First-principles data

At the r²SCAN level, the europium titanium oxide Eu4Ti3O10 (I4/mmm) shows an average volume per atom of 12.4 Å³ per atom. According to r²SCAN+U, the potassium lead iron oxide KPb2FeO6 (Pm) has an average volume per atom of 17.8 Å³ per atom. According to r²SCAN+rVV10, Ca2BeP2 (Pbcm) has a net magnetization of 0.00 μB per atom. At the r²SCAN level, Ni2AlGeSi2 (R3m) shows a volumetric mass density of 5.51 g/cm3, a cohesive energy of 4.76 eV per atom and a DOS at E_F of 0.17 per eV per atom. According to r²SCAN+U, the strontium bismuth iron oxide Sr2BiFeO6 (R32) has a volumetric mass density of 6.65 g/cm3 and a formation energy ΔE_cp relative to the most competing phases of 28 meV/atom. At the r²SCAN level, ScNi4Al8 (I4/mmm) shows an average volume per atom of 13.8 Å³ per atom. At the PBEsol level, the magnesium chromium hydride Mg2CrH8 (I-42m) shows an average volume per atom of 7.4 Å³ per atom. At the DD-r²SCANH with spin-orbit coupling level, KLu2AuO4 (P-3m1) shows a smallest vertical gap relative to the band gap E_g, both from DD-r2SCANH of 0.00 eV.